DFT results

formula & space group & system & theory & remark & E$_{surf}$ [J/m²] \\
\hline
Y$_{2}$CaGe$_{4}$O$_{12}$(221) & P4/nbm & - & r2SCAN+rVV10 & - & 1.37 \\
SnMgCu$_{2}$Te$_{4}$(110) & I$\bar{4}$2m & - & r2SCAN+rVV10 & may be polar & 0.53 \\
Tm3Rh4Cd & R-3m & (0001) surface & r2SCAN & - & 1.67 \\
PaCsO$_{3}$(100) & Pm$\bar{3}$m & - & r2SCAN & - & 0.69 \\
Ta$_{3}$HfSi$_{2}$(100) & Fmm2 & - & r2SCAN & - & 2.63 \\
In$_{4}$HgTe$_{3}$(201) & C2/m & - & r2SCAN+rVV10 & - & 0.35 \\
Nb$_{3}$Ba$_{4}$O$_{12}$(11$\bar{2}$0) & P6$_{3}$mc & - & r2SCAN & - & 0.55 \\
Be$_{4}$IrV(111) & F$\bar{4}$3m & - & PBEsol & - & 2.89 \\
NbTiLaKO₆ & F4̄3m & (110) surface & r2SCAN & - & 1.25 \\
Cd$_{2}$MgSe$_{3}$(010) & Imm2 & - & r2SCAN & - & 0.38 \\
HfNbInC & P63mc & (10-10) surface & r2SCAN & - & 1.84 \\
SnAc$_{3}$Se$_{2}$(0001) & P$\bar{3}$m1 & - & r2SCAN+rVV10 & - & 0.92 \\
Ag$_{3}$Pd$_{4}$(10$\bar{1}$4) & R$\bar{3}$m & - & r2SCAN & - & 1.35 \\
Sc4SiTe3 & P2/c & (121) surface & r2SCAN & - & 0.54 \\
HgCuAgGeTe$_{4}$(110) & I$\bar{4}$ & - & r2SCAN & - & 0.35 \\
ZnLaCsTe$_{3}$(011) & Cmcm & - & r2SCAN & - & 0.29 \\
Cu2NiO3 & Pmmn & (100) surface & r2SCAN+U & - & 1.16 \\
ordered SiSe$_{0.5}$S$_{0.5}$(103) & P2$_{1}$/m & - & r2SCAN+rVV10 & - & 0.53 \\
Cd$_{3}$TeSe$_{2}$(10$\bar{1}$1) & P3m1 & - & r2SCAN+rVV10 & - & 0.47 \\
In3Te2 & R-3m & (01-15) surface & r2SCAN & - & 0.22 \\
OsTa$_{8}$(211) & I4/mmm & - & r2SCAN+rVV10 & - & 3.35 \\
CaAg2Ge2 & I4/mmm & (112) surface & PBEsol & - & 0.86 \\
Fe$_{3}$MnSi$_{4}$(02$\bar{2}$1) & R3 & - & r2SCAN & - & 2.05 \\
ZrHfC(001) & Imma & - & r2SCAN & - & 1.94 \\